tetragonal Cd4SSeTe2 (I-42m), substitutional As on the Se site (As_Se), site fraction 1/4
functional: DFT-r2SCAN
net spin magnetisation per cell: 0.993 Bohr magnetons
maximum site-projected spin moment: 0.253 Bohr magnetons

chalcopyrite silver aluminum sulfide (I-42d)
functional: DFT-r2SCAN
cell length a: 5.731 angstrom
c lattice constant: 10.34 angstrom
measured: a = 5.7 Å (chalcopyrite, 300 K)